First-principles data

With HSE06 ΔSCF on r2SCAN geometries, we obtain for an Al-for-Si substitution adjacent to a missing N atom (Al_Si–v_N) in beta-silicon nitride (charge +2, on the N site with 3 Si at 1.73 Å, atom: Si with 3 N at 1.66 Å, 2.4 Å from the defect) (remark: such values missed their lab check; the frozen core may make Si's shifts 10 to 20% too large) a core-level Si 2p binding-energy shift (relative to the perfect crystal) of 1.87 eV.